DFT results

| compound | space group | system | theory | result |
|---|---|---|---|---|
| CrFe2Co4Pt9 | P4/mmm | - | DFT (r2SCAN) | bulk modulus 226 GPa |
| hexagonal Zr₄C₃As | No. 194 | (10-10) face | DFT (r2SCAN) | work function 3.91 eV |